Compound	Symmetry	Theory	Elastic constant (C11) [GPa]	Elastic constant (C12) [GPa]	Elastic constant (C44) [GPa]
Li4Be3(PO4)3Br	P-43n, cubic	r²SCAN	123	48.6	54.1